DFT results

1. CrRh2Te4 (C2/m), (001) surface, 11.8 Å film: DFT-PBEsol net magnetization 0.39 μB per atom
2. Al4GaN3As2 (P1): PET-OMat-S+D3(BJ) (machine-learned potential) Hill-averaged shear modulus G_H 72.48 GPa, E_Hill 181.7 GPa, largest normal-mode wavenumber at the simulation cell's Brillouin-zone center 633.5 cm-1, alloy formation enthalpy from the C2 parent compounds Al5N3As2 and Ga5N3As2 17.48 meV per atom, polycrystalline Poisson's ratio ν (Hill average) 0.254, empirically predicted hardness H_V 10.94 GPa
3. SrIn2Bi (100) surface (Pmmn), t_film = 9.7 Å: r2SCAN+SOC vacuum work function 3.46 eV
4. TiNb2Ga2 (101) surface (P4/mbm), t_film = 12.4 Å: mBEEF vacuum work function 4.01 eV
5. B3NPAs (010) surface (Cm), t_film = 4.4 Å: r2SCAN+D4 electron affinity χ 5.09 eV
6. Hf4ZrSSe9 (P3m1), neutral Zr_Hf (site 2 of 4), supercell of 45 atoms: HSE06+D3(BJ) calculated largest energy gap near the Fermi level 1.096 eV, calculated highest occupied to lowest unoccupied eigenvalue gap 1.096 eV
7. Ag3Cu (R-3m): vdW-DF3-opt2 average DOS within approximately ±0.2 eV of the Fermi level 0.273 states/eV per atom, average band velocity magnitude at E_F 12.77 10⁵ m/s
8. ZrSi2-type hafnium digermanide (100) surface, t_film = 3.8 Å: DFT-PBEsol vacuum work function 4.40 eV
9. In3Se2 (Fdd2): DFT-PBEsol volume per atom 25.1 A^3/atom
10. PuO (R-3m), neutral Va_Pu, Pu-rich limit, 28-atom supercell: PET-OMat-S (machine-learned potential) (remark: doubtful) formation enthalpy 0.81 eV
11. Ag2RhAu (Cmmm): DFT (r2SCAN) calculated VBM–CBM gap 0.00 eV
12. NaAlH4 (I41/a), (101) surface, 9.0 Å film: hybrid DFT (HSE06) calculated minimum direct energy gap 5.561 eV
13. SrPbSe2 (11-20) surface (R-3m), t_film = 8.7 Å: MS0 (remark: doubtful: it includes the strain energy of another functional's geometry) surface energy σ 0.48 J m-2
14. TiNbMoCu (F-43m): hybrid DFT (HSE06) average DOS within approximately ±0.4 eV of the Fermi level 0.693 states/eV per atom
15. Mg2InSbN4 (Pmn21), Ge_Sb, 1 in every 4 substituted: vdW-DF2 (remark: doubtful: it includes the strain energy of another functional's geometry) substitution energy 0.07 eV
16. Mg5Pd4In4 (101) surface (I4/m), t_film = 9.9 Å: DFT (r2SCAN) surface energy σ 0.97 J m-2
17. CoPtF6 (R-3), Cr_Co, 1 in every 4 substituted: WC (remark: doubtful: it includes the strain energy of another functional's geometry) substitution energy -2.61 eV
18. Cu5NiSe8 (F-43m): DFT-PBEsol average DOS within approximately ±0.4 eV of the Fermi level 0.757 states/eV per atom
19. RuNi2Al3 (P-3m1): r2SCAN+rVV10 average DOS within approximately ±0.4 eV of the Fermi level 0.486 states/eV per atom
20. Mg3Nb6O11 (P-3m1), W substituting for Mg (6-fold site), 1 in 6: DFT-PBEsol (remark: doubtful: the moment doesn't fit the electron count, so bands are partly filled on this k-mesh) total magnetization of the cell 2.105 μB, largest local magnetic moment (spin contribution) 0.787 μB
21. ScSi2TaO8 (I-4m2): SevenNet-0+D3(BJ) (machine-learned potential) enthalpy of formation -3.03 eV/atom
22. high-pressure clinoenstatite (magnesium metasilicate) (C2/c), C_O (4-fold site), 1 in every 24 substituted: DFT-PBEsol total magnetization of the cell 2 μB, largest local magnetic moment (spin contribution) 0.929 μB
23. Y2FeNiGe4 (Amm2), (010) surface, 4.1 Å film: hybrid DFT (HSE06) (remark: doubtful: it includes the strain energy of another functional's geometry) surface energy σ 1.20 J m-2
24. Rh2NiGe (110) surface (Fm-3m), t_film = 8.3 Å: HISS (remark: doubtful: the run may have ended in a false, metastable or unconverged electronic or spin state) average DOS within approximately ±0.2 eV of the Fermi level 0.259 states/eV per atom, spin polarization near E_F 9.96 %, largest local magnetic moment (spin contribution) 1.375 μB